Calculated properties

## Hg2Zn2S3Te (space group Pm), Br substituting for Te (next to 3 Hg and 1 Zn), 1 in 4
MACE-MPA-0 (machine-learned potential) results
substitution energy E_sub: -0.93 eV

## tantalum niobium tungsten phosphide (TaNb2WP4) (space group Pmm2, orthorhombic), niobium-site hafnium (Hf_Nb) (site 2 of 2), 1/8 substitution
PBEsol results
substitution energy E_sub: -0.29 eV

## InGa4P4As (space group Cm, monoclinic), gallium-site zinc (Zn_Ga) (site 3 of 4), 1/12 substitution
PBEsol results
substitution energy E_sub: 0.82 eV

## BeGePAs (space group Cc), Sb substituting for P, 1 in 8
HSE06 results
remark: doubtful: it includes the strain energy of another functional's geometry
substitution energy E_sub: 1.09 eV

## barium strontium sulfide (Ba2SrS3) (space group P-3m1, trigonal), barium-site calcium (Ca_Ba), 1/18 substitution
PBEsol results
substitution energy E_sub: 0.23 eV

## ScO2 (space group C2/m), Mg substituting for Sc, 1 in 8
WC results
remark: doubtful: it includes the strain energy of another functional's geometry
substitution energy E_sub: 4.43 eV

## Li2O (space group P42/mnm), S substituting for O, 1 in 8
HSE06 results
remark: doubtful
substitution energy E_sub: 2.34 eV

## A15 Cr3Si, chromium-site cobalt (Co_Cr), 1/24 substitution
r2SCAN results
substitution energy E_sub: 0.70 eV